First-principles data

gas-phase formation of WHCl$_5$ and SiH$_3$SiH$_2$Cl from WCl$_6$ and Si$_2$H$_6$ via ligand exchange by ωB97M-V//ωB97X-D3(BJ) → Eckart tunnelling correction κ for the highest-energy TS at 100 °C 1, Eckart tunnelling correction κ for the highest-energy TS at 200 °C 1, Eckart tunnelling correction κ for the highest-energy TS at 300 °C 1, Eckart tunnelling correction κ for the highest-energy TS at 400 °C 1
gas-phase protolysis SiH3N(CH3)2 + HCOOH → SiH2(N(CH3)2)(OCHO) + H2 by ωB97M-V//ωB97X-D3(BJ) → Eckart tunnelling correction κ for the highest-energy TS at 100 °C 1.5, Eckart tunnelling correction κ for the highest-energy TS at 200 °C 1.3, Eckart tunnelling correction κ for the highest-energy TS at 300 °C 1.2, Eckart tunnelling correction κ for the highest-energy TS at 400 °C 1.1
reaction of Ga(C$_2$H$_5$)$_3$ with HCl to form Ga(C$_2$H$_5$)$_2$Cl and C$_2$H$_6$ in the gas phase by ωB97M-V//ωB97X-D3(BJ) → Eckart tunnelling correction κ for the highest-energy TS at 100 °C 1.5, Eckart tunnelling correction κ for the highest-energy TS at 200 °C 1.3, Eckart tunnelling correction κ for the highest-energy TS at 300 °C 1.2, Eckart tunnelling correction κ for the highest-energy TS at 400 °C 1.1
gas-phase reaction NH3 + cyclo[NHSiH2NHSiH2] → NH2SiH2NHSiH2NH2, second reactant: a molecular model of a silazane ring of two Si; surface modeled: silicon nitride by ωB97M-V//ωB97X-D3(BJ) → Eckart tunnelling correction κ for the highest-energy TS at 100 °C 2, Eckart tunnelling correction κ for the highest-energy TS at 200 °C 1.5, Eckart tunnelling correction κ for the highest-energy TS at 300 °C 1.3, Eckart tunnelling correction κ for the highest-energy TS at 400 °C 1.2